Simulation summary

compound; symmetry; functional; remark; enthalpy of formation [eV/atom]
intermetallic Ta2RhPd; P4/mmm, tetragonal; DFT (PBEsol); -; -0.40
LuWO4 (lutetium tungsten oxide); Cmmm, orthorhombic; DFT (PBEsol); -; -2.65
Ga5PN3Sb; Imm2, orthorhombic; hybrid DFT (HSE06); -; -0.13
Al3InAsBi3; Pmm2, orthorhombic; DFT (r2SCAN); -; -0.12
ordered WTaS3.5Se0.5; P3m1, trigonal; r2SCAN+D3(BJ); -; -1.07
In2AlSb3 (indium aluminum antimonide); P3m1, trigonal; PET-MAD-S 1.6+D3(BJ) (machine-learned potential); -; -0.20
Hf3MoN (hafnium molybdenum nitride); Pm-3m, cubic; DFT (r2SCAN); -; -0.72
CsRb3TlBr5 (cesium rubidium thallium bromide); P1, triclinic; DFT (LDA); doubtful: it includes the strain energy of another functional's geometry; -1.78
CaMg3Bi2N6 (calcium magnesium bismuth nitride); P1, triclinic; PET-OMAD-S (machine-learned potential); -; -0.20
Zn6S5Se; C222, orthorhombic; DFT (PBEsol); -; -0.80
SrPtSn; P4/nmm; DFT (LDA); doubtful: it includes the strain energy of another functional's geometry; -0.74
PbGe3O8; P2/m, monoclinic; DFT (r2SCAN); -; -1.52